Computed values

Within LDA, monoclinic Mn3ZnF8 (space group P2/m, monoclinic) is found to have an average electron effective mass of 0.48 m_e.
Within r²SCAN, monoclinic TiWGe2Si2 (100) (space group C2, monoclinic) (8.3 Å film) (remark: doubtful: it includes the strain energy of another functional's geometry) is found to have an E_surf of 1.58 J m-2.
Ba2Pb2ZrNb3O12 (space group I4mm) was studied in GGA-PBE, where its near-Fermi-level density of states (DOS, window half-width ≈ 0.4 eV) equals 0.284 states/eV per atom.
Within WC, the (110) surface of HfTi2N3 (space group I4/mmm) (4.3 Å film) is found to have a workfunction of 2.08 eV.
The point defect N_i⁰ in monoclinic Ta2W2GeSi7 (space group Cm, monoclinic) (36-atom cell) was studied in r²SCAN, where its maximum host-atom displacement Δr_max equals 0.163 Å.
Within GGA-PBE, corundum-type Ga2O3 (0001) (13.4 Å film) (remark: doubtful: it includes the strain energy of another functional's geometry) is found to have an E_surf of 1.56 J m-2.
Within GGA-PBEsol, the point defect Zr_La in tetragonal LaAgPb5 (space group P4/mmm, tetragonal) (1 in 4) is found to have a cell length a of 4.888 Å, a c of 8.275 Å, an average nearest-neighbor distance at the 12-coordinate dopant site of 3.370 Å and a per-atom volume change ΔV/V_0 of -1.457 %.
orthorhombic Co4HfZrSi4 (space group Cmmm, orthorhombic) was studied in SevenNet-0 (machine-learned potential), where its formation energy from the elements equals -0.81 eV atom⁻¹.
orthorhombic Ti2HfVGe4Si4 (space group C222, orthorhombic) was studied in GGA-PBEsol, where its calculated E_gap equals 0.00 eV.
Within LDA, tetragonal ordered Ge0.5Si0.5O2 (110) (space group I4_1md, tetragonal) (6.5 Å film) (remark: doubtful: it includes the strain energy of another functional's geometry) is found to have an E_surf of 1.42 J m-2.
monoclinic Cr3Fe2 (space group C2/m, monoclinic) was studied in LDA, where its mean atomic volume equals 10.6 Å3/atom.
Within r²SCAN, rhombohedral ordered Sn0.25Ge0.75 (space group R3m, rhombohedral) is found to have a mean atomic volume of 25.9 Å3/atom.
orthorhombic CdPdO2 (110) (space group Pmna, orthorhombic) (3.5 Å film) was studied in HSEsol, where its VBM depth below vacuum equals 6.51 eV.
Within PBE+D3(BJ), a sheet of HfSSe (space group P3m1) (3 layers) is found to have an energy of cleavage of 0.44 J m-2.
monoclinic Sn2Ge3Si7 (space group Cm, monoclinic) was studied in r²SCAN (remark: doubtful: it includes the strain energy of another functional's geometry), where its formation energy from the elements equals 0.10 eV atom⁻¹.
Within GGA-PBEsol, monoclinic ordered GeS0.5Te0.5 (010) (space group Cm, monoclinic) (4.0 Å film) is found to have an E_surf of 0.26 J m-2.
Within PBE+D3(BJ), a 2D sheet of trigonal VS2 (space group P-3m1, trigonal) (2 layers) is found to have a mean nearest-neighbour (NN) spacing of 2.332 Å, a thickness between the outermost atoms of 8.596 Å and an average spacing between neighboring layers of 5.637 Å.
A film, in (111) orientation, of Cu (about 10 Å thick) was studied in GGA-PBEsol, where its cell length a equals 2.530 Å, its mean nearest-neighbour (NN) spacing equals 2.519 Å and its thickness between the outermost atoms equals 8.217 Å.
Within MACE-MPA-0+D3(BJ) (machine-learned potential), tetragonal Sr2HfTiO6 (space group P4/mbm, tetragonal) is found to have a formation energy from the elements of -3.51 eV atom⁻¹.
monoclinic Ga3Al2P4As (space group Cm, monoclinic) was studied in GGA-PBEsol, where its mean atomic volume equals 20.7 Å3/atom.
orthorhombic ordered Zr0.5Ti0.5Si (100) (space group Pmn2_1, orthorhombic) (3.7 Å film) was studied in GGA-PBEsol, where its near-Fermi-level density of states (DOS, window half-width ≈ 0.2 eV) equals 0.737 states/eV per atom.
orthorhombic Ag3Sb (100) (space group Pmmn, orthorhombic) (7.4 Å film) was studied in GGA-PBE, where its near-Fermi-level density of states (DOS, window half-width ≈ 0.2 eV) equals 0.314 states/eV per atom.
Within GGA-PBE, the (100) surface of Ga2AlAs3 (space group I-4m2) (4.1 Å film) is found to have an electron affinity (EA) of 3.77 eV.
Within GGA-PBEsol, orthorhombic WRuO4 (010) (space group Cmmm, orthorhombic) (6.8 Å film) is found to have a near-Fermi-level density of states (DOS, window half-width ≈ 0.2 eV) of 0.548 states/eV per atom.